Task: estimate the PET-OMat-S (machine-learned potential) result for titanium tantalum antimonide (TiTa2Sb) [Ama2] (remark: without LO-TO splitting).
Answer: maximum zone-center phonon frequency (no LO-TO splitting) 282 cm⁻¹